First-principles data

Calculations on Al₃BP₃Sb [P3m1] with TASK yield a density of states within about 0.2 eV of the Fermi level of 0.108 states/eV per atom. Calculations on Al₃LaPd₄ [R3̄m] with DFT-HSE06 yield a bulk modulus of 111 GPa. With DFT-r2SCAN, we obtain for AgMgRbTe₂ [I4̄m2] a volume of 32.3 Å³/atom. Calculations on ordered Ga₂Se₂.₅S₀.₅ [Cm] with Hartree-Fock yield a bulk modulus of 20 GPa. With MACE-MPA-0+D3(BJ) (machine-learned potential), we obtain for ZrTiPt2Si2 [P-4m2] (-1.6% biaxial strain in the (100) plane) an energy relative to the unstrained cell of 8.204 meV/atom and a mean in-plane stress, positive in tension of -4.767 GPa. Calculations on Cu₂GeMgSe₄ [I4̄2m] (ε = +3% along [001], all other strain components zero) with GW (G0W0 from HSE06) yield a calculated band gap of 1.13 eV. With DFT-r2SCAN, we obtain for CdMgO₃Zn [P3m1] (external pressure of 5 GPa) a calculated band gap of 1.01 eV. With r2SCAN+D3(BJ)-ATM, we obtain for GeIn₂O₇Si [Imma] a hole mass (harmonic mean over directions) of 4.441 m_e and a highest zone-centre vibration of the computed cell of 874.5 cm⁻¹. With DFT-r2SCAN, we obtain for N₄Na₂TiW [I4̄] a volume of 14.7 Å³/atom. With DFT-PBEsol, we obtain for Ba₃Ga₂O₆ [I4/mmm] an elastic constant C13 of 60.60 GPa, an elastic constant C33 of 182.4 GPa, an elastic constant C44 of 45.11 GPa, a Poisson's ratio (Hill average) of 0.304, a longitudinal speed of sound in a polycrystal of 5.164 km/s and a transverse speed of sound in a polycrystal of 2.739 km/s. With DFT-r2SCAN, we obtain for BaHfN2 [I-42d] a volume of 19.1 Å³/atom. With DFT-HSE06, we obtain for AlGaMgSSeTe₂ [P1] (under biaxial strain of +0.5% in the (010) plane) a calculated smallest direct gap of 2.782 eV.